First-principles data

| crystal | case | theory | remark | result |
|---|---|---|---|---|
| amorphous Al₂O₃ bearing 7.2 fluorine atoms per square nanometer | reaction F* + Hf(NEtMe)4 → NEtMe* + HfF(NEtMe)3 (Hf(NEtMe)4 = tetrakis(ethylmethylamido)hafnium), in-plane cell area 2.22 nm² | HSE06-D3(BJ)//r2SCAN+rVV10 | r2SCAN+rVV10 missed its lab check on barriers; a lower path may exist; includes a rearrangement of the surface; one patch of a glass that a learned potential made; the saddle may be that of another motion; the slab has a lower form | activation barrier from the adsorbed state 2.59 eV |
| bare Cu(110) surface | reaction MoO2Cl2 → MoO2Cl* + Cl* at a full inhibitor layer of (dimethylamino)trimethylsilane (bound by SiMe3(NMe2) → SiC5H14N* + ½ H2; 1.9 per nm²), less one molecule per cell,, in-plane cell area 1.08 nm², pressure of the gas 10 Pa | transition-state theory on optB88-vdW//r2SCAN+rVV10 | not checked against measurements; an upper limit; with estimated vibrations | log10(r_net / s⁻¹) per site at 250 °C, competing reactions neglected 4.2; log10(r_net / s⁻¹) per site at 400 °C, competing reactions neglected 3.6; log10(r_net / s⁻¹) per site at 550 °C, competing reactions neglected 0.6 |
| disordered RuO2 layer on Ru(0001), with 3.8 OH per nm² (a model of ruthenium's native oxide) | reaction Ru(EtCp)2 → Ru(EtCp)* + EtCp* (Ru(EtCp)2 = bis(ethylcyclopentadienyl)ruthenium), 1.57 nm² cell, gas at 10 Pa | transition-state theory on r2SCAN+rVV10 | this method missed its lab check on sticking probabilities; a lower path may exist; one patch of a glass that a learned potential made; the product can fall back, so it assumes a further step that takes 1 s; the saddle covers only part of the step; with estimated vibrations | log10(r_net / s⁻¹) per site at 150 °C, competing reactions neglected -19.8; log10(r_net / s⁻¹) per site at 250 °C, competing reactions neglected -18.2; log10(r_net / s⁻¹) per site at 350 °C, competing reactions neglected -17.7; log10(r_net / s⁻¹) per site at 450 °C, competing reactions neglected -17.3 |
| amorphous Si3N4 with 4.3 F and 4.3 NH per nm² | reaction N-H* + Ru(EtCp)2 → N-Ru(EtCp)* + EtCpH (Ru(EtCp)2 = bis(ethylcyclopentadienyl)ruthenium), 1.16 nm² cell, gas at 10 Pa | transition-state theory on optB88-vdW//r2SCAN+rVV10 | not checked against measurements; its edge-sharing tetrahedra may be unusually reactive; one patch of a glass that a learned potential made; the slab has a lower form | Arrhenius activation energy of the gaseous product's desorption step, 250 °C 1.66 eV; log10 of the desorption rate constant of the gaseous product in s⁻¹ at 250 °C 3.6 |
| bare Ru(0001) surface | reaction [C2H5O]* + Ru(EtCp)(dmpd) → dmpd* + [C2H5O]Ru(EtCp) (Ru(EtCp)(dmpd) = (2,4-dimethylpentadienyl)(ethylcyclopentadienyl)ruthenium) at a full inhibitor layer of ethanol (bound by EtOH → C2H5O* + ½ H2; 5.7 per nm²), less one molecule per cell,, in-plane cell area 1.57 nm², pressure of the gas 10 Pa | transition-state theory on r2SCAN+rVV10 | not checked against measurements; from a constrained structure, not a true saddle; with estimated vibrations | log10 of the prefactor of the reaction from the adsorbed state in s⁻¹ at 250 °C 14.0; log10 of the rate constant from the adsorbed state in s⁻¹ at 250 °C -16.0 |
| wurtzite-structure (B4) CoO(0001) with 5.7 bridging OH per nm², standing in for the native oxide of cobalt | HfCl4 adsorbed on a full inhibitor layer of (dimethylamino)trimethylsilane (bound by SiMe3(NMe2) + H* → SiC3H9* + C2H7N; 2.8 per nm²), less one molecule per cell,, in-plane cell area 1.40 nm² | r2SCAN+rVV10 | - | shortest chlorine–cobalt distance, from the molecule to the surface 2.29 Å; shortest hafnium–oxygen distance, from the molecule to the surface 2.04 Å; Hf height of the precursor above the pristine layer's top heavy atom -0.5 Å; total Bader charge of the adsorbed molecule -0.15 e |
| bare W(110) surface | HfCl4 adsorbed on a full inhibitor layer of imidazole (bound by imidazole → C3H3N2* + ½ H2; 6.1 per nm²), in-plane cell area 1.48 nm² | r2SCAN+rVV10 | - | smallest separation between an Cl atom of the molecule and an H atom of an inhibitor 2.52 Å; smallest separation between an Hf atom of the molecule and an C atom of an inhibitor 2.33 Å; Hf height of the precursor above the pristine layer's top heavy atom 1.6 Å; total Bader charge of the adsorbed molecule -0.33 e |
| Si₀.₅Ge₀.₅(100) surface with each dimer's Si bearing OH and its Ge bearing H, on alternate sides of the dimer row | reaction O-H* + MoO2Cl2 → O-MoO2Cl* + HCl, in-plane cell area 1.22 nm² | r2SCAN+rVV10 | one random arrangement of the alloy | H–Cl separation at the saddle point for the bond that forms 1.51 Å; Mo–O separation at the saddle point for the bond that forms 1.96 Å; dTS(O–H) of the bond cleaved in the reaction 1.25 Å; dTS(Mo–Cl) of the bond cleaved in the reaction 2.97 Å; lower limit of the transition-state imaginary frequency 552 cm-1; zero-point energy correction to the transition-state energy relative to the separated reactants -0.11 eV |
| OH-terminated amorphous HfO₂ (6.7 OH nm⁻²) | reaction O-H* + Y(MeCp)3 → O-Y(MeCp)2* + MeCpH (Y(MeCp)3 = tris(methylcyclopentadienyl)yttrium) at a full inhibitor layer of butanethiol (bound by BuSH + OH* → C4H9S* + H2O; 3.3 per nm²), less one molecule per cell,, in-plane cell area 1.19 nm² | r2SCAN+rVV10 | not checked against measurements; an unconfirmed saddle; one patch of a glass that a learned potential made | transition-state energy referenced to the reactants at infinite separation -0.59 eV; activation barrier from the adsorbed state 0.83 eV; TS energy on the inhibited surface relative to that on the uninhibited surface, each at its best site 0.40 eV |
| TiN(111), with a full layer of O in the places of the next N, and H on one O in three | reaction O-H* + CoCp(CO)2 → O-Co(CO)2* + CpH (CoCp(CO)2 = dicarbonyl(cyclopentadienyl)cobalt), 0.93 nm² cell | rev-vdW-DF2//r2SCAN+rVV10 | not checked against measurements | overall reaction energy, separated reactants to separated products 1.10 eV |
| bare NiAl(110) | reaction HfCp(NMe2)3 → C11H22HfN3* + H* (by C-H scission; HfCp(NMe2)3 = (cyclopentadienyl)tris(dimethylamido)hafnium), 0.92 nm² cell | optB88-vdW//r2SCAN+rVV10 | not checked against measurements | ΔE, separated reactants → adsorbed products, annealed surface -0.92 eV |
| bare Mo(110) surface | reaction [C4H9S]* + InCp → C5H5* + [C4H9S]In (InCp = (cyclopentadienyl)indium) at a full inhibitor layer of butanethiol (bound by BuSH → C4H9S* + ½ H2; 5.9 per nm²), in-plane cell area 1.54 nm², pressure of the gas 10 Pa | transition-state theory on r2SCAN+rVV10 | not checked against measurements; a higher saddle may lie on the way; an unconfirmed saddle; the separated products may be too high; with estimated vibrations | log10(r_net / s⁻¹) per site at 150 °C, competing reactions neglected -23.9; log10(r_net / s⁻¹) per site at 250 °C, competing reactions neglected -19.4; log10(r_net / s⁻¹) per site at 350 °C, competing reactions neglected -16.3 |
| Ge(100)-(2×1):H with one H per dimer atom | MoF6 adsorbed, in-plane cell area 1.28 nm² | transition-state theory on optB88-vdW//r2SCAN+rVV10 | not checked against measurements; an electron probably moves on adsorption | kB T² d ln k_des/dT for molecular desorption at 250 °C 0.74 eV; log10[k_des,mol (s⁻¹)] at 150 °C 5.9; log10[k_des,mol (s⁻¹)] at 250 °C 7.6; log10[k_des,mol (s⁻¹)] at 350 °C 8.7; log10[k_des,mol (s⁻¹)] at 450 °C 9.5 |
| OH-terminated amorphous SiO₂ (4.1 OH nm⁻²) | reaction O-[C4H12NSi]* + Mo(NMe2)4 → O-Mo(NMe2)3* + [C4H12NSi]NMe2 (Mo(NMe2)4 = tetrakis(dimethylamido)molybdenum) at a full inhibitor layer of bis(dimethylamino)dimethylsilane (bound by SiMe2(NMe2)2 + H* → SiC4H12N* + C2H7N; 2.1 per nm²), less one molecule per cell,, in-plane cell area 1.45 nm², pressure of the gas 10 Pa | transition-state theory on HSE06-D3(BJ)//r2SCAN+rVV10 | not checked against measurements; an unconfirmed saddle; one patch of a glass that a learned potential made; the reference layer relaxed to a lower form; the slab has a lower form; with estimated vibrations | log10 of the rate constant from the adsorbed state in s⁻¹ at 250 °C -10.7 |
| bare C54-TiSi2(001) | reaction C6H6N* + H2O → aniline + OH* at a full inhibitor layer of aniline (bound by aniline → C6H6N* + H*; 4.5 per nm²), 1.57 nm² cell | r2SCAN+rVV10 | this method missed its lab check on layers' densities and losses; the slab has a lower form | final-state energy with products adsorbed, relative to reactants at infinite separation -0.85 eV; overall reaction energy, separated reactants to separated products 0.77 eV; desorption energy E_des of the gas-phase product 1.63 eV |
| bare Ir(111) surface | tetrakis(dimethylamido)hafnium adsorbed, in-plane cell area 1.02 nm² | optB88-vdW//r2SCAN+rVV10 | not checked against measurements | adsorption energy for molecular (undissociated) adsorption, negative if favorable -3.51 eV |
| bare Pt(111) | reaction HfCl4 → HfCl3* + Cl* at a full inhibitor layer of trimethoxy(propyl)silane (bound by Si(nPr)(OMe)3 → SiC6H15O3* + ½ H2; 1.8 per nm²), 1.67 nm² cell, gas at 10 Pa | transition-state theory on optB88-vdW//r2SCAN+rVV10 | not checked against measurements; from a constrained structure, not a true saddle; the product can fall back, so it assumes a further step that takes 1 s; the top may be a constrained point on the way into the layer; with estimated vibrations | log10(r_net / s⁻¹) per site at 150 °C, competing reactions neglected -3.8 |
| uncovered cubic TaN(100) in a distorted form | reaction Mo(cht)(CO)3 → Mo(cht)(CO)2* + CO* (Mo(cht)(CO)3 = tricarbonyl(cycloheptatriene)molybdenum), in-plane cell area 1.54 nm² | optB88-vdW//r2SCAN+rVV10 | r2SCAN+rVV10 missed its lab check on barriers; a structure isn't fully relaxed; its electronic state is in doubt; the adsorbed molecule has a nearly broken bond; the ideal slab's distortion is peculiar to this cell | activation barrier from the adsorbed state 1.65 eV |
| OH-terminated amorphous Ta₂O₅ (4.7 OH nm⁻²) | inhibitor layer of (dimethylamino)trimethylsilane (bound by SiMe3(NMe2) + H* → SiC3H9* + C2H7N), in-plane cell area 1.27 nm² | rev-vdW-DF2//r2SCAN+rVV10 | r2SCAN+rVV10 missed its lab check on layers' densities and losses; one patch of a glass that a learned potential made; the slab has a lower form | saturation coverage, until sites run out or further molecules gain over 0.7 eV less than the first 3.1 molecules per nm² |
| bare Rh(111) surface | tricarbonyl(trimethylenemethane)ruthenium adsorbed on a full inhibitor layer of aniline (bound by aniline → C6H6N* + ½ H2; 3.0 per nm²), in-plane cell area 0.99 nm², pressure of the gas 10 Pa | transition-state theory on r2SCAN+rVV10 | not checked against measurements; r2SCAN+rVV10's magnetism here may be an artefact; with estimated vibrations | log10(equilibrium coverage) of the molecularly adsorbed species at 250 °C, as a fraction of sites and with reactions neglected -6.8 |
| AlN(0001), with NH2 on three in four of the top Al atoms and NH3 on the rest, carrying the product of Mo(cht)(CO)3 → Mo(cht)(CO)2* + CO | H2 adsorbed, in-plane cell area 1.00 nm² | r2SCAN+rVV10 | not checked against measurements; the polar slab has an unscreened field | adsorption energy for molecular (undissociated) adsorption, negative if favorable -0.08 eV |
| hydroxylated rutile SnO2(110), with 4.7 terminal OH and 4.7 bridging OH per nm² | reaction O-H* + MoO2Cl2 → O-MoO2Cl* + HCl at a full inhibitor layer of (dimethylamino)trimethylsilane (bound by SiMe3(NMe2) + H* → SiC3H9* + C2H7N; 2.3 per nm²), 1.29 nm² cell, gas at 10 Pa | transition-state theory on optB88-vdW//r2SCAN+rVV10 | not checked against measurements; from a constrained structure, not a true saddle; sensitive to the slab's thickness; the products lie above the transition state; with estimated vibrations | Arrhenius activation energy for reaction from the adsorbed state (400 °C) 0.69 eV; log10 of the rate constant from the adsorbed state in s⁻¹ at 400 °C 7.3; log10 of the reaction probability at 400 °C -8.6 |
| Si(100)-(2×1) with one Si–OH and one Si–H per dimer and all Si–OH sites along the same edge of the row | reaction O-H* + RuCp2 → O-Ru(C5H5)* + CpH (RuCp2 = bis(cyclopentadienyl)ruthenium), in-plane cell area 1.18 nm², pressure of the gas 10 Pa | transition-state theory on ωB97M-V//r2SCAN+rVV10 | r2SCAN+rVV10 missed its lab check on sticking probabilities; an upper limit; with estimated vibrations | log10(r_net / s⁻¹) per site at 150 °C, competing reactions neglected -20.2; log10(r_net / s⁻¹) per site at 250 °C, competing reactions neglected -16.2; log10(r_net / s⁻¹) per site at 350 °C, competing reactions neglected -13.6; log10(r_net / s⁻¹) per site at 450 °C, competing reactions neglected -11.7 |
| hexagonal La₂O₃(0001) surface with a hydroxyl density of 10.0 OH/nm² | tricarbonyl(trimethylenemethane)ruthenium adsorbed on a full inhibitor layer of butanethiol (bound by BuSH + OH* → C4H9S* + H2O; 5.8 per nm²), in-plane cell area 1.20 nm², pressure of the gas 10 Pa | transition-state theory on r2SCAN+rVV10 | not checked against measurements; the slab has a lower form; the surface has many forms, and lower ones may exist; with estimated vibrations | log10(equilibrium coverage) of the molecularly adsorbed species at 250 °C, as a fraction of sites and with reactions neglected -10.9 |